Computed values

- amorphous In-Ga-Zn oxide (In:Ga:Zn = 1:4:1), Zn atom (bonded to 4 O at 1.88 to 2.09 Å), defect-free, quenched sample 4: r2SCAN with semicore states (remark: such values missed their lab check; a learned potential made the glass) zinc-67 quadrupolar coupling C_Q -25.7 MHz